1. bismuth trioxide (space group P$\bar{3}$m1), P = 3 GPa: PBE0@PBE calculated smallest direct gap 3.103 eV [measured: Bi2O3 (β, tetragonal, P-421c) at ambient pressure: band gap = 2.58 eV]
2. Pb$_2$SbVO$_6$ (space group Amm2), +2.25% (100) biaxial strain, out-of-plane dimension fixed: LDA calculated smallest direct gap 1.615 eV